First-principles data

Ti3VTe6 [R-3] / PBEsol+DMFT / long-time d-shell moment in the paramagnet (maximum over sites): 2.283 μB / maximum instantaneous local moment of a d shell: 2.715 μB